First-principles data

When an O atom (bonded to 3 In; 2.75 Å from the defect) at an O vacancy holding two H (charge +2; as one H on metal and a hydroxyl; the missing O was bonded to 4 In; nearest metals In at 2.2 Å, In at 2.2 Å, In at 2.2 Å, In at 2.7 Å and In at 3.8 Å) in amorphous InGaO_x (In/Ga = 3/1) is calculated with r²SCAN (remark: such values missed their lab check; a learned potential made the glass), the C_Q(¹⁷O) is 3.18 MHz and the asymmetry parameter η of the electric field gradient tensor is 0.52.
When the etch step (*O)SiCl3 + HF(g) → *OH + SiCl3F(g) (HF breaking the last Si-O back bond; once the site has reacted with 2 HCl) on α-cristobalite SiO₂(101) surface with a coverage of 4.9 Cl/nm² (1.63 nm² cell) is calculated with HSE06-D3(BJ)//r2SCAN+rVV10 with a ωB97M-V cluster correction (remark: r2SCAN+rVV10 missed its lab check on barriers), the ΔE‡ relative to the adsorbed reactants is 0.91 eV, the E(TS) − E(separated reactants) is 0.66 eV, the backward barrier from the surface-bound products is 1.03 eV and the maximum energy increase from any state to any later state along the reaction path, counting desorption is 0.91 eV.